First-principles data

interstitial H near SiO₂ on the (0001) and (000-1) faces of 4H-SiC, 1.6 Å into the amorphous SiO2 from interface 1, the Si face, (0001), of 4H-SiC against SiO2, bonded to 1 O at charge +1, bonded to 1 Si at charge -1 / HSE (remark: one site in one model; shallow levels aren't counted; its depth differs with its charge) / stable charge state q at E_F = E_V (4H-SiC) 1 e / stable defect charge in the n-type limit (E_F = E_CBM) of 4H-SiC -1 e
extra F atom at the dangling bond of a C atom bound to three Si atoms in the vicinity of the Al₂O₃/4H-SiC(0001) interface, 1.0 Å deep in 4H-SiC, interface 2, C-face (0001̄) 4H-SiC/Al₂O₃ / TASK (remark: one site in one model; shallow levels aren't counted; a lower structure may be missing; the passivant doesn't stay bonded at the defect; the defect moves or rebonds away from this site) / stable charge state q at E_F = E_V (4H-SiC) 0.00 e / stable defect charge in the n-type limit (E_F = E_CBM) of 4H-SiC -2 e